First-principles data

Within r2SCAN+rVV10//rev-vdW-DF2, the reaction Al(acac)(CH3)2* → Al(acac)(CH3)* + CH3* on Mo(321) (acac: acetylacetonate) (remark: this method puts whole depositions too far uphill) is found to have an energy change of the surface reaction, each species adsorbed on its own of -0.49 eV.

the reaction cyclo[C(CC)CHCHC(CO)CHCH]* → cyclo[C(CC)CHCHCCHCH]* + CO* on Ru(10-11) was studied in RPBE//rev-vdW-DF2 (remark: not checked against measurements), where its energy change of the surface reaction, each species adsorbed on its own equals -0.16 eV.